{"formula": "Co3PtPd2", "case": "(100) film, about 11 Å thick (on the ordered crystal's own axes), with Ir for the outermost Pd", "xc": "HSE", "total magnetic moment per atom [μ_B/atom]": 1.34}